Calculated properties

1. MnP2O7 in P63/m: r2SCAN+U elastic constant (C11) 140 GPa, elastic constant (C12) 4.8 GPa, elastic constant (C13) 56.1 GPa, elastic constant (C33) 295 GPa, elastic constant (C44) 45.1 GPa
2. Ca8AgZn2 in C2/m: DFT (r2SCAN) elastic constant (C11) 34.1 GPa, elastic constant (C12) 16.5 GPa, elastic constant (C13) 17.6 GPa, elastic constant (C22) 41.5 GPa, elastic constant (C23) 19.1 GPa, elastic constant (C33) 38.6 GPa